At the r2SCAN+rVV10 level, an NbOI2-type monolayer of NbOI2 (in a form with the cell's two metals shifted opposite ways, on its own relaxed lattice) (remark: not checked against measurements) shows an energy change on going from the polar form to this one of 1.69 meV per 8-atom cell.
At the HSE06 on r2SCAN geometries level, a Zn atom (bonded to 4 O; 3.92 Å from the defect) at interstitial H (charge -1; as a hydroxyl; nearest metals In at 2.3 Å, In at 2.7 Å, Zn at 2.8 Å, In at 2.8 Å and Zn at 3.0 Å) in amorphous oxide of In and Zn in the atomic ratio 1:1 (remark: such values missed their lab check; a learned potential made the glass; it may ionize in a larger cell; metals trap two of the electrons, and in HSE06 such forms are almost never as stable as charge +1; includes a lasting rearrangement of the glass) shows a ⁶⁷Zn quadrupole coupling constant (C_Q) of -29.6 MHz.
According to HSE06 on r2SCAN+rVV10 geometries, an AbA-CaC-stacked bilayer of Janus H-MoSTe (S-Mo-Te, bottom to top) on WSe2 (sites labeled bottom to top, uppercase for anions and lowercase for cations, strained to the same lattice parameter) (remark: not checked against measurements) has a Γ-point valence band edge referenced to the upper vacuum level of -3.873 eV, a layer 1 character of the valence-band maximum (bottom layer = 1) of 70 %, a layer 2 character of the valence-band maximum (bottom layer = 1) of 30 %, a conduction band edge at a fraction 0.56 of the path from Γ to K with respect to the vacuum level above the slab of -3.127 eV, a CBM weight on layer 1 from the bottom of 1 % and a CBM weight on layer 2 from the bottom of 99 %.
According to RPBE//rev-vdW-DF2, the reaction AlCpCl* → Al(Cp)* + Cl* on Al/Co-terminated CoAl(110) has a reaction barrier measured from the adsorbed reactant of 1.18 eV.
At the r2SCAN+rVV10 level, B on the Ge site (B(Ge)) in α-GeSe shows a distance between B and its nearest neighbor Se in the +1 charge state of 1.95 Å, a magnitude of the B displacement from its lattice site for defect charge +1 of 1.11 Å, a distance between B and its nearest neighbor Se in the -1 charge state of 2.02 Å and a magnitude of the B displacement from its lattice site for defect charge -1 of 1.66 Å.
At the transition-state theory on ωB97M-V//PBE0-D3(BJ) level, the gas-phase reaction Hf(NEtMe)4 → HfH(NEtMe)3 + MeN=CHMe (remark: not checked against measurements; the saddle lies below the separated products) shows a log10 of the high-pressure-limit rate constant in s⁻¹ at 200 °C of -5.2, a log10 of the high-pressure-limit rate constant in s⁻¹ at 300 °C of -2.0 and a log10 of the high-pressure-limit rate constant in s⁻¹ at 400 °C of 0.3.
At the r2SCAN level, an In atom (bonded to 5 O at 2.06 to 2.32 Å) in In-Ga-Zn oxide (amorphous, 1:3:2 metal atomic ratio) (defect-free quenched configuration #1) (remark: such values missed their lab check, which had only other elements; a learned potential made the glass) shows a ¹¹⁵In NQCC (C_Q) of 403 MHz and a ηQ of 0.20.
At the RPBE ΔSCF on r2SCAN+rVV10 geometries level, a surface N atom (bonded to 5 Ti, and to Hf of the adsorbate; level with the adsorbate-free surface's top heavy atom) beside intact adsorbed HfF4 on bare TiN(100) (coverage 0.86 per nm²) (remark: its lab check passed, but had no case like this) shows a N 1s core-level binding energy relative to EF (calibrated against one experimental peak) of 397.68 eV and a N 1s binding energy shift relative to the substrate peak of 0.46 eV.
According to harmonic transition-state theory on optB88-vdW//rev-vdW-DF2, the fragmentation of surface-bound Ti(cyclo[CCHCHCHCHCH]) into Ti and cyclo[CCHCHCHCHCH] adsorbates on aluminum-terminated Al3Ti(110) (remark: the same calculation in rev-vdW-DF2 missed its lab check on barriers; the saddle has no imaginary mode on a rigid slab; the program warned about an electronic state) has a base-10 logarithm of the forward reaction rate constant in s⁻¹ at 200 °C of -6.1, a base-10 logarithm of the forward reaction rate constant in s⁻¹ at 300 °C of -2.7, a base-10 logarithm of the forward reaction rate constant in s⁻¹ at 400 °C of -0.2 and a lg(k_rev/s⁻¹) at 300 °C, site-normalised, unit coverages of 9.2.
According to ωB97M-V without VV10//ωB97X-D3(BJ), gaseous CuMe2 (name: dimethylcopper) has a μ of 1.15 D.
According to r2SCAN-D4//ωB97X-D3(BJ), the gas-phase dissociative ionization e⁻ + Fe(dmbd) → Fe + dmbd⁺ + 2 e⁻ (dmbd: 2,3-dimethylbutadiene) (remark: not checked against measurements) has an Eth (thermochemical, 0 K) of 9.71 eV.
According to optB88-vdW//r2SCAN+rVV10, dicarbonyl(cyclopentadienyl)(ethyl)ruthenium adsorbed on a full inhibitor layer of acetic acid (bound by AcOH → C2H3O2* + ½ H2; 7.6 per nm²), less one molecule per cell, on bare Ru(0001) slab (1.57 nm² supercell) (remark: not checked against measurements) has a molecular adsorption energy (negative if bound) of -0.64 eV.